Calculated properties

Crystal; Space group; Functional; Bulk elastic modulus [GPa]
Al2Cu2Te3Se; #5; r2SCAN+rVV10; 62